formula  symmetry  case  method  remark  result
monoclinic HfO2  P21/c  Sr on Hf's site next to a vacancy of O, charge +1, spin 1/2, on the O site with 3 Hf at a mean 2.08 Å, about C1 symmetry, nucleus: Hf with 7 O at 2.05 to 2.19 Å, 2.06 Å from the atom with the most spin  HSE06  this charge is never the stable one  Voronoi spin population of the atom -0.023 electrons; s contribution to the site's PAW-sphere spin magnetisation -0.001 electrons; integrated p spin density inside the atomic PAW sphere -0.001 electrons; d-projected spin magnetization within the atom's PAW sphere -0.024 electrons
rearranged form of amorphous Ta2O5 with OH, after adsorbing 0.8 HCl per nm²  -  removal of one surface atom as H2O(g), 1.27 nm² cell  RPBE//r2SCAN+rVV10  not checked against measurements; an upper bound; one patch of a glass that a learned potential made; the starting surface has a lower form  energy of removal at the most favourable site found, using surface ligands where any are needed 0.71 eV